Simulation summary

DFT-r2SCAN run on In₃Ni₂Sc₄Si (Cmmm, no. 65) (remark: the magnetic order is undecided) finished: magnetization M = 0.01 μB per atom
DFT-PBEsol run on Ni₂FeAc (R-3m, no. 166) finished: ΔHf = -0.12 eV/atom
DFT-r2SCAN run on AlCr₄LiC₂ (Pmma, no. 51) finished: maximum local magnetic moment = 1.71 Bohr magnetons, μ0M = 0.00 T, abs(P(EF)) = 0.00 %
r²SCAN+rVV10 run on MoAl₂GaTe₆ (C2/m, no. 12) finished: ρ = 5.34 g cm⁻³, formation energy ΔEcp relative to the most competing phases = 93 meV/atom, E_coh per atom = 3.50 eV/atom
DFT-r2SCAN run on MoCoSrN₃ (P-1, no. 2) finished: volume per atom = 15.0 Å³/atom
DFT-r2SCAN run on Ti2CuZn3 (P63/mmc) finished: magnetization M = 0.48 μB per atom
DFT-r2SCAN run on 2H-MnBaO₃ (P6₃/mmc, no. 194), (10-10)-oriented surface finished: surface energy = 0.66 J/m^2
r²SCAN+U+rVV10 run on V₃BiO₆ (Pna2₁, no. 33) finished: ΔHf = -2.12 eV/atom
r²SCAN+rVV10 run on RuBiLaO₅ (P-1, no. 2) finished: ΔHf = -2.07 eV/atom
DFT-r2SCAN run on Al₂Mn (C2/c, no. 15), (101)-oriented surface finished: surface energy = 1.23 J/m^2
DFT-HSE06 run on In8P6S3 (Imm2) finished: calculated Eg^dir = 1.23 eV
DFT-r2SCAN run on TiW4Si3 (I4/mcm), (101) surface finished: electron work function = 4.46 eV